Formula; Symmetry; System; Method; Remark; Result
TiSi2; Fddd, No. 70; S_i, a further low-energy defect structure, host Si dislodged to an off-lattice position by S taking its site, 5 Ti and 7 Si around the S atom, which lies 0.06 Å from the closest ideal Si site; PBEsol on rescaled r²SCAN geometries; "not checked against measurements; the lowest interstitial has a host atom off its site, which may take a high barrier to reach"; ZPE-uncorrected site energy measured from the r2SCAN-preferred sulfur site (coordination of 5 Ti and 4 Si, host silicon displaced off the lattice sites) 0.06 eV
TaB2; P6/mmm; interstitial C, another low site, C next to 2 B, 1.03 Å from the nearest ideal B site; PBEsol on rescaled r²SCAN geometries; "not checked against measurements; the real crystal is probably full of vacancies, unlike this ideal one"; site energy relative to the r2SCAN minimum, C surrounded by 2 B with displaced host B, ZPE-uncorrected 0.24 eV
CoSi; P2_13, No. 198; S_i, another low-energy configuration, S with 3 Co and 2 Si neighbors and 0.85 Å from the closest Co site of the perfect crystal, host Co pushed off-site; RPBE on rescaled r²SCAN geometries; "not checked against measurements; the small cell strains the interstitial, raising its energy"; ZPE-uncorrected site energy measured from the r2SCAN-preferred sulfur site (coordination of 3 Co and 2 Si, host silicon displaced off the lattice sites) 0.15 eV
Al2Pt; Fm-3m, No. 225; N_i, metastable site, N coordinated by 4 Al, Pt host atoms relaxed off their lattice sites, 0.94 Å from nearest ideal Pt site; r2SCAN; "not checked against measurements; the lowest interstitial has a host atom off its site, which may take a high barrier to reach"; site energy relative to the r2SCAN minimum, N surrounded by 4 Al with displaced host Pt, ZPE-uncorrected 0.11 eV
RhSi; Pnma, No. 62; P_i, a further low-energy defect structure, host Si dislodged to an off-lattice position by P taking its site, 6 Rh and 2 Si around the P atom, which lies 0.07 Å from the closest ideal Si site; r²SCAN+rVV10 on rescaled r²SCAN geometries; "not checked against measurements; the lowest interstitial has a host atom off its site, which may take a high barrier to reach"; ZPE-uncorrected site energy measured from the r2SCAN-preferred phosphorus site (coordination of 6 Rh and 2 Si, host silicon displaced off the lattice sites) 0.01 eV
Ta4N3; I4/mmm, No. 139; F_i, a further low-energy defect structure, host N dislodged to an off-lattice position by F taking its site, 5 Ta and 4 N around the F atom, which lies 0.66 Å from the closest ideal N site; PBEsol on rescaled r²SCAN geometries; not checked against measurements; relative energy E_rel with respect to the site most favoured by r2SCAN (F with 5 Ta and 3 N neighbours, no zero-point correction) 0.38 eV
Ti2N; P4_2/mnm, No. 136; B_i, a further low-energy defect structure, host N dislodged to an off-lattice position by B taking its site, 6 Ti and 1 N around the B atom, which lies 0.18 Å from the closest ideal N site; PBEsol on rescaled r²SCAN geometries; not checked against measurements; relative energy E_rel with respect to the site most favoured by r2SCAN (B with 6 Ti and 2 N neighbours, no zero-point correction) 0.21 eV
TaN; P-62m, No. 189; C_i, another low site, C takes a site of N and pushes that atom out, C next to 5 Ta, host N displaced off the lattice sites, 0.02 Å from the nearest ideal N site, displaced host atom 3.7 Å away; PBEsol on rescaled r²SCAN geometries; "not checked against measurements; the lowest interstitial has a host atom off its site, which may take a high barrier to reach"; site energy relative to the r2SCAN minimum, C surrounded by 5 Ta with displaced host N, ZPE-uncorrected 0.04 eV
Nb2N; P-31m, No. 162; Cl_i, other low-energy Cl position, neighbour shell 6 Nb/1 N, with host N displaced from ideal sites, 2.07 Å from the nearest ideal Nb site; r²SCAN+rVV10 on rescaled r²SCAN geometries; "not checked against measurements; the lowest interstitial has a host atom off its site, which may take a high barrier to reach"; ZPE-uncorrected site energy measured from the r2SCAN-preferred chlorine site (coordination of 6 Nb and 1 N, host nitrogen displaced off the lattice sites) 0.06 eV
AlCo; Pm-3m, No. 221; P_i, another low-energy configuration, P with 3 Co and 2 Al neighbors and 1.03 Å from the closest Co site of the perfect crystal, host Co pushed off-site; r2SCAN; "not checked against measurements; run without spin, though r2SCAN would give the crystal moments; the small cell strains the interstitial, raising its energy"; relative energy E_rel with respect to the site most favoured by r2SCAN (P with 4 Co and 4 Al neighbours, no zero-point correction) 0.11 eV